First-principles data

## MoNi (space group Pmma, #51), constrained to the MoIr lattice
HSE results
calculated bandgap energy: 0.0 eV

## CaWSe4 (space group I4_1/a, #88)
r²SCAN results
calculated bandgap energy: 0.7 eV